DFT results

The (0 0 1) surface plane of osarsite (OsAsS) was studied in r2SCAN+rVV10, where its surface energy per unit area equals 1.73 J m⁻².
γ-titanium aluminide(0 0 1) surface (P4/mmm) was studied in r2SCAN meta-GGA, where its surface energy per unit area equals 2.31 J m⁻².
The (0001) surface of Mn5Ga3 (P63/mcm) was studied in r2SCAN meta-GGA, where its surface energy per unit area equals 1.35 J m⁻².
Within r2SCAN meta-GGA, V₂CuTe₄(0 0 1) surface (C2/m) is found to have a surface energy per unit area of 0.28 J m⁻².
Co₃Ti₄(101̄0) surface (R3̄) was studied in r2SCAN meta-GGA, where its surface energy per unit area equals 2.28 J m⁻².
Within r2SCAN meta-GGA, ordered inverse spinel magnesium gallate(0 0 1) surface (P4₁22) is found to have a surface energy per unit area of 1.38 J m⁻².
CdNa₈(2 1 1) surface (I4/mmm) was studied in r2SCAN+rVV10, where its surface energy per unit area equals 0.32 J m⁻².
Ca₂SrP₂(101̄1) surface (P3̄m1) was studied in r2SCAN meta-GGA, where its surface energy per unit area equals 0.57 J m⁻².
Within r2SCAN meta-GGA, the (11-20) surface of YCo5 (P6/mmm) is found to have a surface energy per unit area of 1.94 J m⁻².
Within r2SCAN meta-GGA, CuYSb₂(1 0 1) surface (P4/nmm) is found to have a surface energy per unit area of 0.77 J m⁻².
Al₄ThSi₂(1 3 1) surface (Cmmm) was studied in r2SCAN meta-GGA, where its surface energy per unit area equals 0.90 J m⁻².
SnAg₆Mg(1 1 0) surface (P4/mmm) was studied in r2SCAN meta-GGA, where its surface energy per unit area equals 0.90 J m⁻².
Within r2SCAN meta-GGA, barium pyroarsenate(1 0 0) surface (P1̄) is found to have a surface energy per unit area of 0.46 J m⁻².
SbAs₃Te₆(0 1 0) surface (Cm) was studied in r2SCAN+rVV10, where its surface energy per unit area equals 0.42 J m⁻².
TaGa₂Sr₂SbO₁₀(0 1 0) surface (P1̄) was studied in r2SCAN meta-GGA, where its surface energy per unit area equals 1.17 J m⁻².
Within r2SCAN meta-GGA, the (100) surface of IrHgIn3 (Pm-3m) is found to have a surface energy per unit area of 0.79 J m⁻².